GeSn (C2/m), pressurized to 6 GPa by HSEsol -> theoretical band gap 0.52 eV
AlAs2Ga3Sb2 (C2) by HSE -> theoretical band gap 1.26 eV
AgAl2Ni (Fm-3m) by HSE -> theoretical band gap 0.00 eV
Al2Bi2GaP (P3m1), using the GaAl2PSb2 cell parameters by HSEsol -> theoretical band gap 0.00 eV